With r²SCAN, we obtain for a NbCoRu(21-30) slab in P63/mmc, No. 194 a work function of 4.39 eV.
Calculations on a Sc3Cu2Ga(01-14) slab in P-3m1, No. 164 with r2SCAN+rVV10 yield a work function of 3.90 eV.
Calculations on a Zr2PbC MAX phase(10-10) slab with GGA-PBEsol yield a work function of 3.72 eV.
With r²SCAN, we obtain for a FeCo(100) slab in Fd-3m, No. 227 a work function of 3.77 eV.
Calculations on a Lu2RhAl4Si2(100) slab in I4/mmm, No. 139 with r²SCAN yield a work function of 4.08 eV.
Calculations on a ZrCd(001) slab in P4/nmm, No. 129 with r²SCAN yield a work function of 3.50 eV.
With r²SCAN, we obtain for a ThCu4Al8(310) slab in I4/mmm, No. 139 a work function of 4.18 eV.
With r2SCAN+rVV10, we obtain for a L21 Co2TaGa(111) slab a work function of 4.81 eV.
With r2SCAN+rVV10, we obtain for a Sc3PdAl3Ge2(10-10) slab in P-62m, No. 189 a work function of 3.39 eV.
Calculations on a (110) slab of Hf2N (dihafnium nitride) in P42/mnm, No. 136 with GGA-PBEsol yield a work function of 3.59 eV.
Calculations on a PdIn3(041) slab in Cmcm, No. 63 with r²SCAN yield a work function of 4.29 eV.
Calculations on a τ7-Fe2Al3Si3(010) slab (non-spin-polarized) with r²SCAN yield a work function of 4.53 eV.